DFT results

InAl4N5 (P21) (temperature: 300, grain: 20, mass of: In, mass: 27.0) was studied in Boltzmann equation in the hybrid HSE06, with In's mass set to 27, where its average lattice thermal conductivity at room temperature from the Boltzmann transport equation (HSE06, mass of one element changed) equals 142.82 W/m·K, its lattice thermal conductivity along the most conductive direction at room temperature from the Boltzmann transport equation (HSE06, atomic mass of one element changed) equals 151.43 W/m·K, its smallest principal value of the HSE06 BTE lattice thermal conductivity tensor at room temperature with the mass of one element artificially altered equals 136.75 W/m·K, its ratio of maximum to minimum directional lattice thermal conductivity at room temperature from the Boltzmann transport equation with HSE06 and a modified atomic mass for one element equals 1.11, its mean lattice thermal conductivity κ$_l$ at room temperature from HSE06 Boltzmann transport, with all elements monoisotopic and one assigned a different mass equals 143.00 W/m·K and its average phonon linewidth-to-frequency ratio at room temperature from the HSE06 Boltzmann transport equation with the mass of one element altered equals 0.20 %. chalcopyrite ZnGeN$_2$ (temperature: 300, mass of: Zn, mass: 40.0) was studied in Boltzmann equation in the hybrid HSE06, with Zn's mass set to 40, where its average lattice thermal conductivity at room temperature from the Boltzmann transport equation (HSE06, mass of one element changed) equals 78.98 W/m·K, its lattice thermal conductivity along the most conductive direction at room temperature from the Boltzmann transport equation (HSE06, atomic mass of one element changed) equals 88.78 W/m·K, its smallest principal value of the HSE06 BTE lattice thermal conductivity tensor at room temperature with the mass of one element artificially altered equals 74.08 W/m·K, its ratio of maximum to minimum directional lattice thermal conductivity at room temperature from the Boltzmann transport equation with HSE06 and a modified atomic mass for one element equals 1.20, its mean lattice thermal conductivity κ$_l$ at room temperature from HSE06 Boltzmann transport, with all elements monoisotopic and one assigned a different mass equals 86.80 W/m·K and its average phonon linewidth-to-frequency ratio at room temperature from the HSE06 Boltzmann transport equation with the mass of one element altered equals 0.62 %. rock salt MgS (Fm$\bar{3}$m, #225) (temperature: 300, mass of: Mg, mass: 4.0) was studied in Boltzmann equation in the hybrid HSE06, with Mg's mass set to 4, where its average lattice thermal conductivity at room temperature from the Boltzmann transport equation (HSE06, mass of one element changed) equals 33.61 W/m·K, its lattice thermal conductivity along the most conductive direction at room temperature from the Boltzmann transport equation (HSE06, atomic mass of one element changed) equals 33.61 W/m·K, its smallest principal value of the HSE06 BTE lattice thermal conductivity tensor at room temperature with the mass of one element artificially altered equals 33.61 W/m·K, its ratio of maximum to minimum directional lattice thermal conductivity at room temperature from the Boltzmann transport equation with HSE06 and a modified atomic mass for one element equals 1.00, its mean lattice thermal conductivity κ$_l$ at room temperature from HSE06 Boltzmann transport, with all elements monoisotopic and one assigned a different mass equals 35.61 W/m·K and its average phonon linewidth-to-frequency ratio at room temperature from the HSE06 Boltzmann transport equation with the mass of one element altered equals 2.89 %. S3 Se1 Zn4 (R3m, #160) (temperature: 300, mass of: Se, mass: 32.1) was studied in Boltzmann equation in the hybrid HSE06, with Se's mass set to 32.1, where its average lattice thermal conductivity at room temperature from the Boltzmann transport equation (HSE06, mass of one element changed) equals 27.86 W/m·K, its lattice thermal conductivity along the most conductive direction at room temperature from the Boltzmann transport equation (HSE06, atomic mass of one element changed) equals 28.15 W/m·K, its smallest principal value of the HSE06 BTE lattice thermal conductivity tensor at room temperature with the mass of one element artificially altered equals 27.29 W/m·K, its ratio of maximum to minimum directional lattice thermal conductivity at room temperature from the Boltzmann transport equation with HSE06 and a modified atomic mass for one element equals 1.03, its mean lattice thermal conductivity κ$_l$ at room temperature from HSE06 Boltzmann transport, with all elements monoisotopic and one assigned a different mass equals 30.16 W/m·K and its average phonon linewidth-to-frequency ratio at room temperature from the HSE06 Boltzmann transport equation with the mass of one element altered equals 1.90 %.